V2W2SSe7 (space group P3m1)
functional: PBE+D3(BJ)
electronic DOS in a window of about ±0.4 eV centered on the Fermi energy: 0.276 states/eV per atom
spin polarization near E$_F$: -17.14 %
largest atomic spin magnetic moment: 0.764 μB

barium orthoplumbate (Ba$_2$PbO$_4$) (space group Pbam)
functional: RPBE
average electron effective mass: 0.46 m_0

ZrTaC2 (space group R-3m)
functional: r2SCAN+SOC
electronic DOS in a window of about ±0.2 eV centered on the Fermi energy: 0.273 states/eV per atom
average v$_F$: 7.618 10⁵ m/s

Mg$_2$Zn$_3$S$_4$Se (space group R3m), under biaxial strain of +4.5% in the (0001) plane
functional: mBJ
theoretical minimum direct band gap: 3.167 eV